Calculated properties

compound & space group & theory & remark & highest phonon wavenumber at q = 0 (without LO–TO splitting) [1/cm] \\
\hline
Ga1 In1 S3 & R32 & PET-MAD-S 1.6 (machine-learned potential) & without LO-TO splitting & 361 \\
Mo3 Nb2 & C2/m & PBEsol & without LO-TO splitting & 252 \\
Al1 Ru2 Ta1 & P4/mmm & PET-OMAD-S (machine-learned potential) & without LO-TO splitting & 366 \\
Br1 Cl1 Cs1 Tl1 & P4mm & PBE & without LO-TO splitting & 109 \\